SnGe2Se6 (C2/c, no. 15) was studied in DFT-r2SCAN (remark: doubtful), where its mh* (harmonic average over directions) equals 0.889 mₑ. Ga2TeSe (P3m1, no. 156) was studied in r2SCAN+D3(BJ), where its mh* (harmonic average over directions) equals 0.281 mₑ. A 2D sheet of Ga6Se5S (Cm, no. 8) (1L) was studied in HISS (remark: doubtful), where its mh* (harmonic average over directions) equals 2.881 mₑ. Within r2SCAN+rVV10, germanous oxide (GeO) (Pca2_1, no. 29) is found to have a mh* (harmonic average over directions) of 1.042 mₑ. scandium monosilicate (Sc2SiO5) (I4_1/amd, no. 141) was studied in DFT-PBEsol, where its mh* (harmonic average over directions) equals 1.712 mₑ, its polycrystalline shear modulus in the Voigt-Reuss-Hill approximation equals 91.92 GPa, its Hill Young's modulus EH equals 234.4 GPa, its elastic stiffness constant C11 equals 348.9 GPa, its elastic stiffness constant C12 equals 120.9 GPa and its elastic stiffness constant C13 equals 111.4 GPa. CsMnBiCl6 (P312, no. 149) was studied in DFT-r2SCAN (remark: doubtful), where its mh* (harmonic average over directions) equals 4.910 mₑ. Within DFT-PBEsol, Ga5P2As2Sb (Cm, no. 8) is found to have a mh* (harmonic average over directions) of 0.104 mₑ. Within HSE12, Mg4CdHgSe6 (P1, no. 1) (remark: doubtful) is found to have a mh* (harmonic average over directions) of 0.459 mₑ. Within DFT-PBEsol, Ga2AlAsP2 (C222_1, no. 20) is found to have a mh* (harmonic average over directions) of 0.215 mₑ, a polycrystalline shear modulus in the Voigt-Reuss-Hill approximation of 47.39 GPa, a Hill Young's modulus EH of 118.8 GPa, a highest Γ-point phonon frequency of the simulation cell of 431.7 1/cm, an energy relative to the composition-weighted average of Ga2AlP3 and Ga2AlAs3 in their I-4m2 forms of 7.239 meV atom⁻¹ and a Poisson's ratio νH in the Hill approximation of 0.253. LiAgSO4 (I-4, no. 82) was studied in MS0 (remark: doubtful), where its mh* (harmonic average over directions) equals 8.086 mₑ. Within rev-vdW-DF2, NaSnF2Br (P2_1/m, no. 11) (remark: doubtful) is found to have a mh* (harmonic average over directions) of 1.408 mₑ. Within WC, LaAuAsH (P3m1, no. 156) (remark: doubtful: the gap is so narrow that the bands may be inverted) is found to have a mh* (harmonic average over directions) of 0.132 mₑ. Within HISS, a sheet of CrAlSe3 (P21/m) (1 layer) is found to have a mh* (harmonic average over directions) of 0.396 mₑ and a maximum site-projected spin moment of 3.181 Bohr magnetons. Within OFR2, Bi3ScO6 (R-3, no. 148) is found to have a mh* (harmonic average over directions) of 1.238 mₑ and a median optical transition energy E_med of 5.587 eV. Within GLLB-SC, Mo4SeS2Te5 (Cm, no. 8) is found to have a mh* (harmonic average over directions) of 1.724 mₑ. Within DFT-HSE06, GaB4As5 (Imm2, no. 44) (remark: doubtful) is found to have a mh* (harmonic average over directions) of 0.250 mₑ. WMo2S4Te2 (Cm, no. 8) was studied in SOGGA, where its mh* (harmonic average over directions) equals 1.095 mₑ. Within AM05, CsLiTeBr4Cl2 (C2, no. 5) (remark: doubtful) is found to have a mh* (harmonic average over directions) of 5.929 mₑ. Within r2SCAN+D3(BJ), a 2D sheet of MoReS4 (Pm, no. 6) (1L) is found to have a mh* (harmonic average over directions) of 1.028 mₑ. Within SCAN+rVV10, CsPbCl2Br (P4/mbm, no. 127) is found to have a mh* (harmonic average over directions) of 0.269 mₑ. Within MS-PBEl, CaHgBr2 (R-3m, no. 166) is found to have a mh* (harmonic average over directions) of 1.749 mₑ. GaAlSb2 (I-42d, no. 122) was studied in DFT-PBEsol, where its mh* (harmonic average over directions) equals 0.105 mₑ, its polycrystalline shear modulus in the Voigt-Reuss-Hill approximation equals 30.15 GPa, its Hill Young's modulus EH equals 75.99 GPa, its elastic stiffness constant C11 equals 81.02 GPa and its elastic stiffness constant C12 equals 38.84 GPa. NaTl2AlF6 (Fm-3m, no. 225) was studied in vdW-DF3-opt2, where its mh* (harmonic average over directions) equals 1.108 mₑ. CaO4Cl2 (Ccce) was studied in DFT (LDA), where its mh* (harmonic average over directions) equals 2.844 mₑ.